- Bi2Sb2SeS3Te2, isolated sheet: DFT (PBE) electron affinity 4.75 eV
- monoclinic TaWMo2 (space group P2/m): PET-OMAD-S (machine-learned potential) formation enthalpy -0.07 eV atom⁻¹